Simulation summary

LAK ΔSCF on r2SCAN geometries predicts that an O atom (of a hydroxyl; neighbours Ga at 1.92 Å (which has 5 O), In at 2.18 Å (5 O); H at 0.971 Å; 0.97 Å from the defect) at interstitial H (charge -1; as a hydroxyl; nearest metals Ga at 2.4 Å, In at 2.7 Å, Ga at 2.7 Å, In at 2.9 Å and Ga at 3.2 Å) in InGaZnO4 quenched into the amorphous state at 3 K ps⁻¹ (remark: a learned potential made the glass; it may ionize in a larger cell; metals trap two of the electrons, and in HSE06 such forms are almost never as stable as charge +1; without the cell's charged background, about 0.2 eV higher per unit of positive charge) has a core-level O 1s binding-energy shift (relative to its element's mean in the defect-free film) of 1.38 eV.
r2SCAN ΔSCF predicts that the (Sn_Hf + Mg_Hf) complex in monoclinic hafnium oxide (charge 0, atom: O with 1 O at 1.49 Å, 1 Mg at 2.06 Å and 1 Hf at 2.20 Å, 2.1 Å from the defect) (remark: such values missed their lab check) has a core-level O 1s binding-energy shift (relative to the same site in the perfect crystal) of 2.11 eV, a core-level O 1s binding-energy shift (relative to the mean over O's sites in the perfect crystal) of 1.87 eV, an initial-state part of the O 1s shift (relative to the same site in the perfect crystal) of 1.96 eV and a final-state (screening) part of the O 1s shift (relative to the same site in the perfect crystal) of 0.15 eV.
HSE06 ΔSCF on r2SCAN+rVV10 geometries predicts that an O atom (in a molecule with no bond to the surface; bonded to S; accepting 2 H bonds from O) of intact adsorbed MeSO3H on hydroxylated α-cristobalite SiO2(101) (single silanols, 4.9 OH/nm²) (surface coverage 0.61 nm⁻²) (remark: not checked against measurements) has a core-level O 1s binding-energy shift (relative to O bonded to S in gaseous MeSO3H) of -0.52 eV.
LAK ΔSCF on r2SCAN geometries predicts that an O atom (of a hydroxyl; neighbours Zn at 2.01 Å (which has 4 O), Zn at 2.05 Å (5 O), In at 2.25 Å (4 O); H at 0.978 Å; 0.98 Å from the defect) at interstitial H (charge -1; as a hydroxyl; nearest metals Zn at 2.3 Å, Ga at 2.5 Å, Zn at 2.6 Å, In at 2.8 Å and Zn at 2.9 Å) in amorphous In-Ga-Zn oxide (In:Ga:Zn = 4:2:3) (remark: a learned potential made the glass; it may ionize in a larger cell; metals trap two of the electrons, and in HSE06 such forms are almost never as stable as charge +1; includes a lasting rearrangement of the glass; without the cell's charged background, about 0.2 eV higher per unit of positive charge) has a core-level O 1s binding-energy shift (relative to its element's mean in the defect-free film) of 0.96 eV.
r2SCAN ΔSCF on r2SCAN+rVV10 geometries gives an O atom (bonded to C) of intact adsorbed CoCp(CO)2 on amorphous Al2O3 with 7.2 OH per nm² (coverage 0.90 per nm²) (remark: not checked against measurements; one small patch, and a learned potential made the glass; the surface is metastable, as it has a lower form) a core-level O 1s binding-energy shift (relative to O bonded to C in gaseous CoCp(CO)2) of 0.09 eV, an initial-state part of the O 1s shift (relative to O bonded to C in gaseous CoCp(CO)2) of 0.78 eV and a final-state (screening) part of the O 1s shift (relative to O bonded to C in gaseous CoCp(CO)2) of -0.69 eV.
PBEsol ΔSCF on HSE06 geometries gives an O atom (bonded to 1 Si at 1.67 Å and 2 In at 2.09 to 2.24 Å; 2.7 Å from the defect's centre; 0.3 Å into the amorphous SiO2 from the interface) at an O vacancy with added 2 F (charge 0; 1.3 Å into the amorphous InGaZnO4 from the interface) in a stack of amorphous InGaZnO4 capped with amorphous SiO2 (remark: atoms' shifts narrowly missed their lab check; one small model of the interface; includes this model's interface dipole) a core-level O 1s binding-energy shift (relative to the mean line inside the amorphous InGaZnO4 without the defect) of 1.42 eV, an initial-state part of the O 1s shift (relative to the mean line inside the amorphous InGaZnO4 without the defect) of 0.75 eV and a final-state (screening) part of the O 1s shift (relative to the mean line inside the amorphous InGaZnO4 without the defect) of 0.67 eV.
r2SCAN ΔSCF gives the O atom (of those within 4 Å) whose 1s level changes most at an O vacancy (charge 0) in amorphous oxide with a metal composition of In:Ga:Zn = 1:3:2 (remark: not checked against measurements; a learned potential made the glass) a core-level O 1s binding-energy shift (relative to its element's mean in the defect-free film, mean over the 3 sites where it's bonded to 1 In and 2 Ga) of 0.38 eV and a core-level O 1s binding-energy shift (relative to its element's mean in the defect-free film, mean over the 3 sites where it's bonded to 1 In, 2 Ga and 1 Zn) of 0.50 eV.
LAK ΔSCF on r2SCAN geometries predicts that an O atom (neighbours Ga at 1.90 Å (which has 4 O), Zn at 1.98 Å (4 O), In at 2.13 Å (5 O); 1.72 Å from the defect) at an O vacancy (charge +2; the missing O was bonded to 3 In and 1 Ga; nearest metals Ga at 2.2 Å, In at 2.3 Å, In at 2.4 Å, In at 2.5 Å and Zn at 3.2 Å) in amorphous oxide with a metal composition of In:Ga:Zn = 3:1:2 (remark: not checked against measurements; a learned potential made the glass; without the cell's charged background, about 0.2 eV higher per unit of positive charge) has a core-level O 1s binding-energy shift (relative to its element's mean in the defect-free film) of 1.04 eV.
r2SCAN ΔSCF on r2SCAN+rVV10 geometries predicts that a surface O atom (bonded to H and 3 La; 0.2 Å below the adsorbate-free surface's top heavy atom) beside the adsorbed product of the step O-H* + MoO2Cl2 → O-MoO2Cl* + HCl on hydroxylated hexagonal La2O3(0001), with 10.0 OH per nm² (coverage 0.83 per nm²) (remark: its lab check passed, but had no case like this; one of several forms of this termination; the surface is metastable, as it has a lower form; the substrate's O line converged slowly; the product may have lower forms; a little less sure, as it converged slowly) has a core-level O 1s binding-energy shift (relative to the substrate's own line) of 2.26 eV and a final-state (screening) part of the O 1s shift (relative to the substrate's own line) of 1.41 eV.